Formula; Space group; System; Method; Result
cubic Sc6Al2O; Fm-3m, no. 225; -; hybrid DFT (HSE06); E_form -0.93 eV per atom
tetragonal Hf2Zr3Cu; P4/mmm, no. 123; -; PET-OMat-S (machine-learned potential); "C44 56.31 GPa; Poisson's ratio (Hill) 0.309; polycrystalline P-wave velocity 4.032 km s⁻¹; transverse acoustic velocity vT in polycrystalline form 2.120 km s⁻¹; elastic-constant Debye temperature TD 255.8 K"
Ca2SeTe; R3m; -; PBEsol+D3(BJ); average volume per atom 37.0 Å^3/atom
MgVO2; C2/m; +2% uniaxial strain along [100], other dimensions held; PBEsol+U; largest local magnetic moment (spin contribution) 2.631 μ_B